Q: What does HSE give for chalcopyrite CdSnP2 (I-42d)?
A: The energy of formation is -0.2 eV per atom.
Experimentally, it has a formation enthalpy of -89.8 kJ/mol, or -0.233 eV/atom.

Task: estimate the rVV10 result for HfMoS₃Te (P3m1) (-0.8% (0001) biaxial strain).
Answer: lowest optical phonon at the zone centre (negative if imaginary) 22.07 cm⁻¹

Q: What does PET-MAD-S 1.6 (machine-learned potential) give for Cs₂CdHgSb₂ (P6̄m2)?
A: The volume is 41 Å³ per atom.

Q: What does rSCAN give for Ni₆GeSi₂ (P6̄) (lattice parameters set to Pd₆GeSi₂ values)?
A: The density of states within about 0.2 eV of the Fermi level is 0.394 states/eV per atom.

Task: estimate the HSE result for Sn2Ge2S3Se (Cm) (+2% biaxial strain in the (001) plane, other dimensions held).
Answer: theoretical smallest direct gap 0.447 eV

Task: estimate the optB86b-vdW result for ordered Sn₀.₃₇₅Si₀.₁₂₅Ge₀.₅ (Cm).
Answer: density of states within about 0.2 eV of the Fermi level 0.106 states/eV per atom

Task: estimate the HSE result for Mn₂OsSn (F4̄3m).
Answer: volume 16 Å³ per atom

Q: What does r²SCAN give for ordered Hg₀.₂Zn₀.₈Te (P3m1)?
A: The hole mass (harmonic mean over directions) is 0.271 m_e.